r²SCAN+rVV10 predicts that LuSeBr in Pmmn, No. 59 has a crystal density of 6.37 g/cc, a decomposition energy ΔEd (compound minus competing phases) of -2 meV atom⁻¹ and an atomization energy per atom of 5.01 eV/atom.

r²SCAN gives Ru2TiSc in Fm-3m, No. 225 a crystal density of 8.03 g/cc, a decomposition energy ΔEd (compound minus competing phases) of 23 meV atom⁻¹, an atomization energy per atom of 6.03 eV/atom and a density of states at the Fermi energy of 0.50 per eV per atom.

GGA-PBE predicts that Sc2CrIr5B2 in P4/mbm has a crystal density of 13.76 g/cc, a decomposition energy ΔEd (compound minus competing phases) of 0 meV atom⁻¹, an atomization energy per atom of 6.84 eV/atom and a density of states at the Fermi energy of 0.41 per eV per atom.

r²SCAN predicts that ZrGdF7 in P2_1, No. 4 has a crystal density of 4.41 g/cc, a decomposition energy ΔEd (compound minus competing phases) of 19 meV atom⁻¹ and an atomization energy per atom of 5.95 eV/atom.

r²SCAN predicts that CaLiClF2 in P4/nmm, No. 129 has a crystal density of 2.54 g/cc, a decomposition energy ΔEd (compound minus competing phases) of 79 meV atom⁻¹ and an atomization energy per atom of 4.64 eV/atom.

r²SCAN predicts that SrBr2O6 in Cc, No. 9 has a crystal density of 3.97 g/cc, a decomposition energy ΔEd (compound minus competing phases) of 98 meV atom⁻¹ and an atomization energy per atom of 3.12 eV/atom.

r²SCAN gives Cd2OsY2La4 in Immm, No. 71 a crystal density of 6.87 g/cc, an atomization energy per atom of 4.01 eV/atom and a density of states at the Fermi energy of 0.98 per eV per atom.

r²SCAN predicts that Os2GdSi2 in I4/mmm, No. 139 has a crystal density of 11.69 g/cc, an atomization energy per atom of 6.68 eV/atom and a density of states at the Fermi energy of 0.54 per eV per atom.

Experiment gives AlLaO3 (R-3c) a density of 6.51 g/cm³ (pseudocubic perovskite, single crystal, 298 K). r²SCAN gives rhombohedral AlLaO3 in R-3c, No. 167 a crystal density of 6.51 g/cc, a decomposition energy ΔEd (compound minus competing phases) of -70 meV atom⁻¹ and an atomization energy per atom of 6.83 eV/atom.

r²SCAN predicts that Ba2Mn3CoAs4 in C2/c has a crystal density of 5.82 g/cc, a decomposition energy ΔEd (compound minus competing phases) of 39 meV atom⁻¹, an atomization energy per atom of 3.86 eV/atom and a density of states at the Fermi energy of 0.05 per eV per atom.

r²SCAN+U predicts that Fe7O9F3 in P1, No. 1 has a crystal density of 4.80 g/cc.

r²SCAN predicts that InCdI3 in Cmcm, No. 63 has a crystal density of 5.40 g/cc, a decomposition energy ΔEd (compound minus competing phases) of 22 meV atom⁻¹ and an atomization energy per atom of 2.08 eV/atom.

rev-vdW-DF2 gives ScOCl in P4/nmm, No. 129 a crystal density of 3.31 g/cc and a decomposition energy ΔEd (compound minus competing phases) of 90 meV atom⁻¹.

r²SCAN+rVV10 predicts that Tl2Li10S7 in P3m1, No. 156 has a crystal density of 3.38 g/cc, a decomposition energy ΔEd (compound minus competing phases) of 22 meV atom⁻¹ and an atomization energy per atom of 3.48 eV/atom.

r²SCAN predicts that NiPd2Si in Pnma, No. 62 has a crystal density of 9.33 g/cc, an atomization energy per atom of 4.84 eV/atom and a density of states at the Fermi energy of 0.258 per eV per atom.

r²SCAN gives Be4FeNb in Cmmm, No. 65 (non-spin-polarized) a crystal density of 5.18 g/cc, an atomization energy per atom of 4.46 eV/atom and a density of states at the Fermi energy of 0.52 per eV per atom.

r²SCAN+rVV10 gives MgCsI3 in Pm-3m, No. 221 a crystal density of 4.55 g/cc, a decomposition energy ΔEd (compound minus competing phases) of 44 meV atom⁻¹ and an atomization energy per atom of 2.82 eV/atom.

r²SCAN+U predicts that Rb2Fe2OCl6 in R-3m has a crystal density of 2.20 g/cc.

r²SCAN predicts that TiUPaO6 in Pc, No. 7 has a crystal density of 9.01 g/cc, a decomposition energy ΔEd (compound minus competing phases) of 26 meV atom⁻¹, an atomization energy per atom of 7.34 eV/atom and a density of states at the Fermi energy of 0.17 per eV per atom.

r²SCAN gives MgCuAl2 in Cmcm a crystal density of 3.63 g/cc, a decomposition energy ΔEd (compound minus competing phases) of -34 meV atom⁻¹, an atomization energy per atom of 3.39 eV/atom and a density of states at the Fermi energy of 0.27 per eV per atom.

r²SCAN gives LiInH4 in I-4 a crystal density of 2.00 g/cc, a decomposition energy ΔEd (compound minus competing phases) of 135 meV atom⁻¹ and an atomization energy per atom of 2.24 eV/atom.

r²SCAN gives Zn3SmN3 in R3m, No. 160 a crystal density of 7.23 g/cc and a decomposition energy ΔEd (compound minus competing phases) of -28 meV atom⁻¹.

As measured, Al2BaO4 (P63) has a density of 3.99 g/cm³. r²SCAN gives Al2BaO4 in R3, No. 146 a crystal density of 3.80 g/cc and an atomization energy per atom of 6.20 eV/atom.

optB86b-vdW gives PdSe2Br6 in P-1, No. 2 a crystal density of 4.53 g/cc and a decomposition energy ΔEd (compound minus competing phases) of 14 meV atom⁻¹.

Measurements on NiLi2F4 (inverse spinel, Fd-3m) find a density of 3.44 g/cm³. r²SCAN gives NiLi2F4 in Imma, No. 74 a crystal density of 3.50 g/cc, a decomposition energy ΔEd (compound minus competing phases) of 6 meV atom⁻¹ and an atomization energy per atom of 4.39 eV/atom.

r²SCAN+rVV10 gives monoclinic NbFeO4 in P2/c, No. 13 a crystal density of 5.41 g/cc, a decomposition energy ΔEd (compound minus competing phases) of 49 meV atom⁻¹ and an atomization energy per atom of 6.24 eV/atom.

r²SCAN+U predicts that CsKMnFe4O9 in Cmcm has a crystal density of 4.57 g/cc and a decomposition energy ΔEd (compound minus competing phases) of 22 meV atom⁻¹.

r²SCAN predicts that CdBaGe in P-6m2, No. 187 has a crystal density of 5.79 g/cc, an atomization energy per atom of 2.89 eV/atom and a density of states at the Fermi energy of 0.26 per eV per atom.

r²SCAN+rVV10 gives Rb2CuGaBr6 in I4/m a crystal density of 4.65 g/cc, a decomposition energy ΔEd (compound minus competing phases) of 72 meV atom⁻¹ and an atomization energy per atom of 2.99 eV/atom.

r²SCAN+rVV10 gives CuZn2InSe4 in I-42m a crystal density of 5.57 g/cc and an atomization energy per atom of 3.30 eV/atom.

GGA-PBE predicts that Bi4Pt3La2Sr in I-42d, No. 122 has a crystal density of 10.80 g/cc, a decomposition energy ΔEd (compound minus competing phases) of 47 meV atom⁻¹, an atomization energy per atom of 4.49 eV/atom and a density of states at the Fermi energy of 1.08 per eV per atom.

r²SCAN+rVV10 gives AgCaAs in P-62m, No. 189 a crystal density of 5.86 g/cc, a decomposition energy ΔEd (compound minus competing phases) of -45 meV atom⁻¹, an atomization energy per atom of 3.72 eV/atom and a density of states at the Fermi energy of 0.00 per eV per atom.